Calculated properties

VRu, slab cut parallel to the (110) plane, ca. 8 Å thick by DFT (LDA) -> work function 4.95 eV
BaCa₂Br₆(112̄0) slab in P3̄1m, trigonal, 7.4 Å thick by HSEsol -> calculated smallest direct gap 5.503 eV